Calculated properties

Formula & Space group & Case & Method & Remark & Result \\
\hline
Ta2NbN3 & P-62c & (10-10) surface, 9.0 Å film & DFT-PBEsol & - & work function φ 4.58 eV \\
GaAlIn6N8 & Cm, no. 8 & - & DFT-PBEsol & - & electron effective mass m* 0.11 m₀ \\
ZnNiZr2Ge2 & Immm, no. 71 & - & DFT-PBEsol & - & cell parameter a 3.713 Å; b-axis length 3.830 Å; c-axis length 13.53 Å; D_calc 7.796 g/cm3; mean nearest-neighbour (NN) spacing 2.600 Å; minimum interatomic distance 2.524 Å \\
AuCu3-type Ga3Lu (111) & - & film thickness 12.2 Å & MACE-MPA-0 (machine-learned potential) & - & surface energy 0.90 J/m2 \\
tetragonal WO3 & P4/ncc & Mo substituting for W, 1 in 8 & DFT (r2SCAN) & doubtful: it includes the strain energy of another functional's geometry & energy of substitution 0.44 eV \\
Al3ScN4 & Pmm2, no. 25 & tin substituting for aluminum (Sn_Al) (site 2 of 2), 1 in every 12 substituted & PET-OMat-S (machine-learned potential) & - & energy of substitution 3.37 eV \\
ZrSi2-type HfGe2 (001) & - & film thickness 7.5 Å & DFT-PBE & - & surface energy 1.15 J/m2 \\
Al2Ga2N3P & P3m1, no. 156 & neutral nitrogen-on-phosphorus antisite defect (N_P), supercell of 32 atoms & DFT-PBE & - & electronic DOS in a window of about ±0.4 eV centered on the Fermi energy 0.048 states/eV per atom \\